Simulation summary

| Formula | Symmetry | Method | Result |
|---|---|---|---|
| orthorhombic MgGeN2 | Pna21 | r²SCAN | bulk modulus 162 GPa |
| Ga4NbO8 | C2/m, no. 12 | r²SCAN | density 5.56 g/cm³; energy above competing phases 32 meV/atom; cohesive energy 5.34 eV/atom |
| BiAlS3 | Ama2, no. 40 | evGW0 from r2SCAN | least direct gap by evGW0 3.45 eV |
| AlAsS3 | C2/m, no. 12 | optB86b-vdW | density 3.07 g/cm³; energy above competing phases 42 meV/atom |